Calculated properties

According to r2SCAN meta-GGA, Si: the Si(001) surface with 1 C, 1 Ge and 1 H added, structure 8a86c4 has an energy relative to the starting structure of -4.44 eV.